Computed values

Compound; Symmetry; Case; Functional; Remark; Isotropic hyperfine parameter a(⁶⁹Ga) [MHz]; Axial hyperfine coupling constant b of ⁶⁹Ga (with A∥ = a + 2b) [MHz]
wurtzite GaN; P63mc; Mn on Ga's site next to a vacancy of Ga, charge +1, spin 2, about C1 symmetry, nucleus: Ga with 4 N at 1.93 to 1.95 Å, 5.17 Å from the atom with the most spin; HSE06 hybrid DFT; "a state with opposed spins is lower; the ground state is unsure; the isotropic part lacks core polarization"; -24.9; -0.26